Computed values

At the r²SCAN level, the Pd<sub>8</sub>Er<sub>3</sub>Sb<sub>4</sub> (331) surface (Fm-3m) shows a specific surface energy of 1.21 J m-2. According to r²SCAN, the Ni<sub>2</sub>ErP<sub>2</sub> (116) surface (I4/mmm) (no spin) has a specific surface energy of 1.31 J m-2.